Simulation summary

With GGA-PBEsol, we obtain for CaFe₄LaSi₄ (P4/mmm, No. 123) a bulk modulus of 120 GPa. With r²SCAN, we obtain for Al₃Co₂Mn (I4/mmm, No. 139) (remark: doubtful) a bulk modulus of 107 GPa. With PET-OMAD-S (machine-learned potential), we obtain for In4SbSe3 (I4/mmm) a bulk modulus of 57 GPa. With SevenNet-l3i5 (machine-learned potential), we obtain for MnRh₅ (P3̄m1, No. 164) a bulk modulus of 182 GPa. With EAM (force field), we obtain for NiPt₉Ta₂ (P4/mmm, No. 123) a bulk modulus of 213 GPa. With GGA-PBEsol, we obtain for AgCuN₄Sb₂ (I4̄, No. 82) a bulk modulus of 133 GPa. Calculations on LaCuO3 (Ama2) with SevenNet-l3i5 (machine-learned potential) yield a bulk modulus of 112 GPa. Calculations on Ag₄Sn (R3̄m, No. 166) with r²SCAN yield a bulk modulus of 84 GPa.